[PBEsol on HSE06 geometries] rutile germanium(IV) oxide, Al atom occupying a Ge lattice site paired with an Al atom occupying a Ge lattice site, charge -1, spin 1/2, about Cs symmetry: total net spin on aluminum atoms = -0.01 electrons, total net spin on germanium atoms = -0.03 electrons, total net spin on oxygen atoms = 1.03 electrons
[DD-PBE0 on HSE06 geometries] C [Fd-3m], Al on C's site next to Sn on C's site, charge 0, spin 1/2, about Cs symmetry: total net spin on aluminum atoms = 0.02 electrons, total net spin on carbon atoms = 0.96 electrons, total net spin on tin atoms = 0.02 electrons
[HSE06] α-aluminum(III) oxide, Y atom occupying an Al lattice site paired with a missing Al atom, charge 0, spin 1/2, about C1 symmetry (remark: a lower, rearranged state exists): total net spin on aluminum atoms = -0.02 electrons, total net spin on oxygen atoms = 1.02 electrons, total net spin on yttrium atoms = 0.00 electrons
[DD-PBE0 on HSE06 geometries] wurtzite AlN [P63mc], Pt on Al's site, charge 0, spin 3/2, about C3v symmetry: total net spin on aluminum atoms = 0.15 electrons, total net spin on nitrogen atoms = 1.33 electrons, total net spin on platinum atoms = 1.52 electrons
[DD-PBE0 on HSE06 geometries] ZrSiO4 (zirconium(IV) silicate) [I4_1/amd], Al atom occupying a Si lattice site paired with a H interstitial defect, charge +1, spin 1/2, about C1 symmetry: total net spin on aluminum atoms = 0.00 electrons, total net spin on hydrogen atoms = 0.00 electrons, total net spin on oxygen atoms = 1.03 electrons, total net spin on silicon atoms = 0.00 electrons, total net spin on zirconium atoms = -0.02 electrons
[r²SCAN on HSE06 geometries] diamond cubic elemental silicon [Fd-3m], substitutional Al paired with substitutional Te, charge 0, spin 1/2, about C3v symmetry (remark: the cell is far too small for this state): total net spin on aluminum atoms = 0.01 electrons, total net spin on silicon atoms = 0.96 electrons, total net spin on tellurium atoms = 0.02 electrons
[r²SCAN on HSE06 geometries] beta-trisilicon tetranitride, Al atom occupying a Si lattice site paired with an Al atom occupying a Si lattice site, charge -1, spin 1/2, about Cs symmetry: total net spin on aluminum atoms = 0.00 electrons, total net spin on nitrogen atoms = 1.00 electrons, total net spin on silicon atoms = 0.00 electrons